AgAuCdSiS4 in I-4
functional: HISS
theoretical band gap: 2.20 eV

Au5Cd in P-62m
functional: LDA
theoretical band gap: 0.00 eV

wolframite-type gallium tantalate in P2/c
functional: TASK
mean electron mass: 0.95 m_e

hexagonal Ag1 In1 Ni2 in P63/mmc, on the lattice of MgNi2In
functional: HSE12
theoretical band gap: 0.00 eV